Computed values

compound, space group, case, functional, remark, result
a-Si3N4 with 4.3 NH2/nm² and 4.3 NH/nm², -, "etch step (*N)3SiF + HCl(g) → (*N)2SiClF + *NH (HCl breaking the Si-N back bond), site: Si, initial bonds: F 1.60 Å, N 1.73 Å, N 1.76 Å, N 1.78 Å, bond broken: 1.73 Å, cell area: 1.16 nm²", HSE06-D3(BJ)//r²SCAN+rVV10, "r2SCAN+rVV10 missed its lab check on barriers; a higher saddle may lie on the way; a lower path may exist; its edge-sharing tetrahedra may be unusually reactive; one patch of a glass that a learned potential made; one site of one small amorphous model; the surface is metastable, as it has a lower form", relative TS energy (separated reactants = 0) 0.55 eV
insertion Si(CH3)4(g) + SiF2(g) → CH3Si(CH3)2SiF2CH3(g), -, -, r²SCAN-D4//ωB97X-D3(BJ), the same calculation in ωB97M-V missed its lab check on activation energies, enthalpic barrier at 298 K from infinitely separated reactants along the singlet reaction path 106.1 kJ/mol
amorphous In-Ga-Zn-O (In:Ga:Zn = 2:1:2), -, "O atom (bonded to 2 In and 1 Zn at 1.98 to 2.12 Å), quenched structure 7, no defects", HSE06 on r²SCAN geometries, such values missed their lab check; a learned potential made the glass, ¹⁷O quadrupolar coupling constant C_Q 3.67 MHz
bare Mo(110), -, "band of the up-and-down vibration of H bonded to three Mo (mixed with the in-plane vibration of H bonded to three Mo; one mode per cell) at the reacting site after the step NMe2* → MeN=CH2* + H* (earlier: NMe2 is adsorbed alone), 1.1 nm² cell", r²SCAN+rVV10, such values missed their lab check in r2SCAN+rVV10; the product may have lower forms, harmonic frequency 1258 cm-1; harmonic wavenumber ν̃ of the deuterated analogue (D instead of H) 890 cm-1
elementary step Ir(CH2CHCH2)3* → Ir(CH2CHCH2)2* + CH2CHCH2* on Ir(111) in the presence of 3.1 preadsorbed CH2CHCH2 per nm², -, supercell area of 1.61 nm², harmonic transition-state theory on optB88-vdW//rev-vdW-DF2, "the same calculation in rev-vdW-DF2 missed its lab check on clean surfaces' barriers; may be too fast, as any rise to the separated fragments isn't counted", log10(k_f/s⁻¹) at 200 °C 8.6; log10(k_f/s⁻¹) at 300 °C 9.5; log10(k_f/s⁻¹) at 400 °C 10.1
oxygen-deficient Sc-doped rutile TiO2 (2 Ti-site Sc and 1 O vacancy in 8 f.u.), -, "pseudomorphic (110) film on MoO2, lowest-energy arrangement identified, monoclinic Cm, parent rutile axes, a ≤ b", r²SCAN+rVV10, not checked against measurements; for one orientation of the dopants; the film keeps a shear from its dopants' order; undoped rutile TiO2 comes out much too soft; includes local shifts around the defects, formal-charge ionic polarization 4.0 μC/cm²
a-SnO2, -, "reaction Sn-O + HCl → Sn-Cl + H-O of one molecule with one Sn-O bond, one scissile bond of 1.92 Å selected for a low-lying transition state, with 6 O around the target Sn and 2 Sn around the leaving O, whose other bond is at 140° to it", PBE0-D3(BJ) on r²SCAN+rVV10 geometries, the same calculation in r2SCAN+rVV10 missed its lab check on reaction energies; a learned potential made the glass; other bonds change too; the search is unsure in glasses with a metal; the molecule falls apart with no barrier; the attacked bond doesn't fully break, "energy change on reaction, starting from the free gas and the gas-free glass (negative when favoured) -0.40 eV"
m-HfO2, -, "complex of a N dopant on an O site and a Ta dopant on a Hf site, charge -1, spin 1/2, on the O site with 4 Hf at a mean 2.20 Å, about C1 symmetry, nucleus: Hf with 7 O at 2.05 to 2.24 Å, 3.44 Å from the atom with the most spin", HSE06 hybrid DFT, -, net spin within the atom's Voronoi cell 0.009 electrons; net s-electron spin within the atom's projector augmented-wave sphere 0.001 electrons; atomic d spin population ρ_d (PAW sphere) 0.008 electrons
"hydroxylated hexagonal La2O3(0001), with 10.0 OH per nm²", -, "adsorbed product of the step O-Zr(NEtMe)3* + H2O → O-Zr(NEtMe)2(OH)* + HNEtMe (earlier: Zr(NEtMe)4 binds at O-H and loses NEtMe as HNEtMe), coverage 0.83 per nm²", r²SCAN on r²SCAN+rVV10 geometries, "one of several forms of this termination; the surface is metastable, as it has a lower form; the product may have lower forms", vacuum-level shift upon adsorption (vs. the adsorbate-free surface) 0.54 eV
otherwise clean AlN(10-10), -, "reaction OH* → O* + H* (decomposition of an adsorbed fragment; the group's H moves to a surface N atom that is three or more bonds from its site, and its O atom bonds to a surface Al atom that is two bonds from its site) at two bonded surface atoms (Al-OH and N-H), 1.23 nm² cell", transition-state theory on r²SCAN+rVV10, this method missed its lab check on barriers, log_10 of the elementary rate constant k in s⁻¹ for passage over the barrier at T = 1100 °C 7.9; log_10 of the elementary rate constant k in s⁻¹ for passage over the barrier at T = 1350 °C 8.6; log_10 of the elementary rate constant k in s⁻¹ for passage over the barrier at T = 1600 °C 9.1
amorphous In-Ga-Zn-O (In:Ga:Zn = 1:3:2), -, "Ga atom (bonded to 4 O; 3.46 Å from the defect) at an O vacancy holding two H (charge +2; as one H on metal and a hydroxyl; the missing O was bonded to 2 Ga and 2 Zn; nearest metals Zn at 1.5 Å, Ga at 1.9 Å, Zn at 2.2 Å, Ga at 2.3 Å and Ga at 3.3 Å)", LAK on r²SCAN geometries, such values missed their lab check; a learned potential made the glass, ⁷¹Ga NMR quadrupolar coupling parameter C_Q 16.1 MHz
Te1 Zn1, No. 216, Mo dopant on a Zn site, HSE06 hybrid DFT, -, lowest stable charge state -1 e
amorphous SiO2 with 1.4 free OH per nm², -, "etch step (*O)SiF3 + HCl(g) → *OH + SiClF3(g) (HCl breaking the last Si-O back bond; once the site has reacted with 2 HF), at the Si that starts bonded to F at 1.56, F at 1.57, F at 1.58 and O at 1.59 Å, whose 1.59 Å bond breaks, 1.45 nm² cell", rev-vdW-DF2//r²SCAN+rVV10, "r2SCAN+rVV10 missed its lab check on barriers; one patch of a glass that a learned potential made; one site of one small amorphous model; the surface is metastable, as it has a lower form", "activation energy E_a with respect to the adsorbed reactant state 1.18 eV; relative TS energy (separated reactants = 0) 0.94 eV; energy barrier for the back reaction from the adsorbed product complex 0.82 eV; overall E_a (max. rise from any state to a later one, incl. desorption) 1.18 eV"
bare Cu2O(111), -, "recoil ejection of O from the surface, kick along the outward normal to the O atom, which has 4 O-Cu bonds to the surface and lies 1.14 Å below the highest atom, 1.24 nm² cell at 0 K", r²SCAN molecular dynamics, "not checked against measurements; from the kinematics of one elastic head-on hit from behind, so not a sputtering threshold", lowest helium ion kinetic energy that can impart the threshold recoil 11.3 eV; lowest neon ion kinetic energy that can impart the threshold recoil 7.36 eV; lowest argon ion kinetic energy that can impart the threshold recoil 8.89 eV; lowest krypton ion kinetic energy that can impart the threshold recoil 13.5 eV; lowest xenon ion kinetic energy that can impart the threshold recoil 18.7 eV; threshold incident electron energy E_th for knock-on ejection 50.5 keV
"F⁻ attack, with NH4⁺, on the Si-Si bond of SiF2-Si in water, at an edge site of a ten-atom Si cluster capped with H that models a Si(100) surface", -, "microsolvated by 3 additional H2O, c(preassociated etchant) = 1 mol/L, associative path", r²SCAN-D4/SMD//B3LYP-D4, this method missed its lab check; the change with temperature is unreliable, log10 of the Eyring rate constant per bond (s⁻¹) at 80 °C and 1 M preassociated etchant 5.4
the reaction C2H4* → 2 CH2* on Si-terminated PtSi(011) (axes b < a < c) precovered with 15.8 Si per nm², -, 1.58 nm² cell, optB88-vdW//rev-vdW-DF2, "not checked against measurements; the surface itself rearranges; the layer rearranges into a higher form than its reference, and a lower one may exist; the search may have missed a lower arrangement of the layer", ΔE of reaction with adsorbates at infinite separation 0.21 eV